{"compound": "SiH2Br adsorbed on Mo(111)", "method": "RPBE//rev-vdW-DF2", "remark": "the same calculation in rev-vdW-DF2 missed its lab check; some starts fell apart, so it may be short-lived", "formation energy E_f with respect to gaseous SiH4, HBr and H2 [eV]": -2.21}
{"compound": "RuO adsorbed on C-precovered Ru(0001) with 3.9 C atoms per nm²", "system": "1.02 nm² cell", "method": "rev-vdW-DF2", "remark": "this method missed its lab check on clean surfaces; the search may have missed a lower arrangement of the layer", "reaction energy of formation from solid ruthenium, gaseous H2O and gaseous H2 [eV]": 1.19, "adsorption energy difference from the bare surface (positive if weaker) [eV]": -0.03}
{"compound": "CHC adsorbed on I-precovered Rh(111) with 4.0 I atoms per nm²", "system": "1.01 nm² cell", "method": "optB88-vdW//rev-vdW-DF2", "remark": "the same calculation in rev-vdW-DF2 missed its lab check on clean surfaces", "E_f (vs. CH4(g), H2(g)) [eV]": 3.19, "adsorption energy difference from the bare surface (positive if weaker) [eV]": 0.62}
{"compound": "Si-terminated TiSi(210) slab with CHCHCHC adsorbed (bulk axes b < c < a)", "method": "optB88-vdW//rev-vdW-DF2", "remark": "the same calculation in rev-vdW-DF2 missed its lab check", "E_f (vs. CH4(g), H2(g)) [eV]": 3.99}
{"compound": "TiI2 adsorbed on Si/Ti-terminated C54-TiSi2(131) (axes a < b < c)", "method": "RPBE//rev-vdW-DF2", "remark": "the same calculation in rev-vdW-DF2 missed its lab check", "reaction energy of formation from solid titanium, gaseous HI and gaseous H2 [eV]": -4.37}
{"compound": "NH2NH adsorbed on NH-precovered Ir(111) with 3.9 NH per nm²", "system": "1.03 nm² cell", "method": "r2SCAN+rVV10//rev-vdW-DF2", "remark": "the same calculation in rev-vdW-DF2 missed its lab check on clean surfaces; the layer has a lower arrangement that the search missed; the search may have missed a lower arrangement of the layer", "E_f (vs. NH3(g), H2(g)) [eV]": 1.09, "adsorption energy difference from the bare surface (positive if weaker) [eV]": 0.82}
{"compound": "N2 molecule at an interstitial site in amorphous InGaZnO with an In:Ga:Zn ratio of 2:1:2", "system": "at a site beside a void where it rests at charge 0 as an N2 molecule, with N bonded to no metal, and N bonded to no metal, Fermi level at the conduction band minimum, against N2 gas", "method": "HISS", "remark": "a learned potential made the glass; not checked against measurements; without dispersion; one site in one model", "energy required to form the defect in charge state 0 [eV]": 1.15}
{"compound": "CH3C(CH)NCHC on Si-terminated CoSi2(111)", "method": "r2SCAN+rVV10//rev-vdW-DF2", "remark": "the same calculation in rev-vdW-DF2 missed its lab check", "formation energy E_f with respect to gaseous CH4, NH3 and H2 [eV]": 6.42}
{"compound": "SiHF bound to the silicon-terminated (10-11) face of hexagonal-phase MoSi2", "method": "optB88-vdW//rev-vdW-DF2", "remark": "the same calculation in rev-vdW-DF2 missed its lab check", "formation energy E_f with respect to gaseous HF, SiH4 and H2 [eV]": -1.94}
{"compound": "CH3N(C)CH2CN(CH2)CH3 on Ni(111)", "method": "optB88-vdW//rev-vdW-DF2", "remark": "the same calculation in rev-vdW-DF2 missed its lab check", "formation energy E_f with respect to gaseous CH4, NH3 and H2 [eV]": 6.29}
{"compound": "an interstitial H2 molecule in amorphous Ga-Zn oxide (Ga:Zn = 2:1)", "system": "mean over sites beside voids, Fermi level at the conduction band minimum, against H2 gas", "method": "HSE06", "remark": "a learned potential made the glass; not checked against measurements", "formation energy of intact H2 in charge state 0 [eV]": 0.14}
{"compound": "Ti(HF)(NH)F2 adsorbed on N/Ti-terminated TiN(100)", "method": "RPBE//rev-vdW-DF2", "remark": "the same calculation in rev-vdW-DF2 missed its lab check; some starts fell apart, so it may be short-lived", "formation energy taking Ti(s), HF(g), NH3(g) and H2(g) as the reference states [eV]": -4.04}
{"compound": "an interstitial O2 molecule in amorphous InGaZnO4 of low density (5.53 g/cm³)", "system": "at a site beside a void where it rests at charge 0 as a triplet O2 molecule, with O bonded to no metal, and O bonded to no metal, Fermi level at the conduction band minimum, against O2 gas", "method": "r2SCAN", "remark": "a learned potential made the glass; not checked against measurements, and a related check on crystals missed; without dispersion; one site in one model", "energy required to form the defect in charge state 0 [eV]": 0.24, "energy required to form the defect in charge state -1 [eV]": -0.05}
{"compound": "interstitial H near the interface of pseudomorphic Al0.25Ga0.75N on GaN(0001)", "system": "2.7 Å into the GaN from interface 1, the Ga face, (0001), of GaN against Al0.25Ga0.75N, bonded to 1 N at charge +1, bonded to 3 Ga at charge -1, Fermi level at the VBM of GaN, against H2 molecules", "method": "HISS", "remark": "one site in one model; its depth differs with its charge; not checked against measurements", "formation energy of the +1 charge state [eV]": -1.17}
{"compound": "CH3CH2CH2CH2 adsorbed on Al/Ni-terminated NiAl(110)", "method": "rev-vdW-DF2", "remark": "this method missed its lab check", "E_f (vs. CH4(g), H2(g)) [eV]": 2.64}
{"compound": "N_O in amorphous In-Zn oxide (In:Zn = 5:1)", "system": "at an O site originally bonded to In at 2.09 Å, In at 2.10 Å, In at 2.16 Å, Fermi level at the conduction band minimum, against ½N2 and ½O2", "method": "DD-PBE0", "remark": "a learned potential made the glass; not checked against measurements, and a related check on crystals missed; a single hole may be bound too weakly; one site in one model; may include the glass's own relaxation", "energy required to form the defect in charge state 0 [eV]": 5.03}
{"compound": "interstitial H near the interface of HfO2/SiO2 on Si(110)", "system": "2.7 Å into the amorphous SiO2 from interface 4, the lower (110) face of Si against SiO2, bonded to 1 O at charge +1, bonded to 1 H at charge -1, Fermi level at the VBM of Si, against H2 molecules", "method": "r2SCAN", "remark": "one site in one model; its depth differs with its charge; not checked against measurements", "formation energy of the +1 charge state [eV]": 0.61}
{"compound": "Ir(cyclo[C(CHCH3)CHCHCHCH])(cod) adsorbed on Si-terminated IrSi(011) (axes b < a < c)", "system": "cod: 1,5-cyclooctadiene", "method": "RPBE//rev-vdW-DF2", "remark": "the same calculation in rev-vdW-DF2 missed its lab check; some starts fell apart, so it may be short-lived", "reaction energy of formation from solid iridium, gaseous CH4 and gaseous H2 [eV]": 18.14}
{"compound": "F on O's site in amorphous In-Ga-Zn oxide (In:Ga:Zn = 1:2:1)", "system": "at an O site originally bonded to Ga at 1.95 Å, Ga at 1.98 Å, Zn at 2.03 Å, In at 2.16 Å, Fermi level at the conduction band minimum, against ½F2 and ½O2", "method": "HSE06", "remark": "a learned potential made the glass; not checked against measurements; one site in one model; the ion has left its site, so it's more like an interstitial near a neutral vacancy", "energy required to form the defect in charge state -1 [eV]": 0.67}
{"compound": "O at an interstitial site in a-In2O3", "system": "at a site where it rests at charge 0 as a peroxide ion, with O bonded to In at 2.23 Å, In at 2.31 Å, In at 2.49 Å, and O bonded to In at 2.16 Å, In at 2.43 Å, Fermi level at the conduction band minimum, against ½O2", "method": "r2SCAN", "remark": "a learned potential made the glass; not checked against measurements, and a related check on crystals missed; one site in one model", "energy required to form the defect in charge state 0 [eV]": 0.91, "energy required to form the defect in charge state -2 [eV]": 0.42}
{"compound": "F at an interstitial site in amorphous In-Ga oxide (In:Ga = 1:5 at. ratio)", "system": "at a site where it rests at charge -1 as a fluoride ion, with F bonded to Ga at 1.98 Å, Ga at 2.01 Å, Fermi level at the conduction band minimum, against ½F2", "method": "r2SCAN", "remark": "a learned potential made the glass; not checked against measurements; one site in one model", "energy required to form the defect in charge state -1 [eV]": -3.29}
{"compound": "Al(acac) adsorbed on Al/Sc-terminated Al3Sc(111)", "system": "acac: acetylacetonate", "method": "optB88-vdW//rev-vdW-DF2", "remark": "the same calculation in rev-vdW-DF2 missed its lab check", "formation energy taking Al(s), CH4(g), H2O(g) and H2(g) as the reference states [eV]": 2.74}
{"compound": "OH on oxygen-covered, Al-terminated θ-CuAl2(001) (O coverage 13.7 nm⁻²)", "system": "1.46 nm² cell", "method": "optB88-vdW//rev-vdW-DF2", "remark": "the same calculation in rev-vdW-DF2 missed its lab check on clean surfaces; the surface itself rearranges; the layer rearranges into a lower form than its reference; the layer has a lower arrangement that the search missed; may include a further rebuilding of the surface", "E_f (vs. H2O(g), H2(g)) [eV]": -2.43, "adsorption energy difference from the bare surface (positive if weaker) [eV]": -0.86}
{"compound": "N on O's site in amorphous In-Ga-Zn oxide (In:Ga:Zn = 1:3:2)", "system": "at an O site originally bonded to Ga at 1.89 Å, Zn at 1.99 Å, Zn at 1.99 Å, Zn at 2.00 Å, Fermi level at the conduction band minimum, against ½N2 and ½O2", "method": "DD-PBE0", "remark": "a learned potential made the glass; not checked against measurements, and a related check on crystals missed; one site in one model", "energy required to form the defect in charge state +1 [eV]": 6.27, "energy required to form the defect in charge state -1 [eV]": 3.43}